When Ba3CaTa2O9 (P-3m1) is measured, the static permittivity is 30 (perovskite, ceramic, at 7 GHz).
Task: estimate the GGA-PBEsol result for 1:2 ordered perovskite Ba3CaTa2O9 (remark: doubtful: two programs disagree under PBEsol).
Answer: static dielectric constant 72.9

Q: What does GGA-PBEsol give for CaGeS2 (Pm) (remark: doubtful)?
A: The static dielectric constant is 46.0.

Task: estimate the GGA-PBEsol result for Cs3K2AuSb2 (R-3m).
Answer: static dielectric constant 13.9

Task: estimate the GGA-PBEsol result for TlInCl2F4 (C2/m) (remark: doubtful).
Answer: static dielectric constant 9.7

Task: estimate the GGA-PBEsol result for CaPbCdO2Br2 (Cm).
Answer: static dielectric constant 18.2

Q: What does GGA-PBEsol give for K3Sc2AlSb3H3 (R3) (at the lattice parameters of Rb3Sc2AlSb3H3)?
A: The static dielectric constant is 12.2.

Q: What does DFT-LDA give for KPdO6Br (P312)?
A: The static dielectric constant is 8.4.

Q: What does r2SCAN meta-GGA give for Ga2Al2BP5 (R3m) (remark: doubtful)?
A: The static dielectric constant is 10.4.

Task: estimate the r2SCAN+D3(BJ) result for Rb2NbSeCl5 (I4mm).
Answer: static dielectric constant 7.6

Q: What does GGA-PBEsol give for SrCdH2O2F2 (Pm) (on the lattice of CaCdH2O2F2)?
A: The static dielectric constant is 8.1.

Task: estimate the GGA-PBEsol result for BeAl2SiP4 (I-42m) (remark: doubtful).
Answer: static dielectric constant 10.8

Task: estimate the BLYP result for YAlF6 (Fm-3m) ((001)-plane biaxial strain: +3%).
Answer: static dielectric constant 6.5